DFT results

Compound	Symmetry	Method	Ba 5p orbital occupancy per atom	DOS-weighted average of E − EF over occupied Ba 5p states [eV]
BaSr6Ca8	R-3	r²SCAN	6.0	-14.55